crystal, space group, method, reflectance (450 nm) [%], reflectance (550 nm) [%], reflectance (633 nm) [%], reflectance (650 nm) [%]
Y4AuTe2Se, P2/m, r²SCAN+rVV10, 29, 30, 32, 32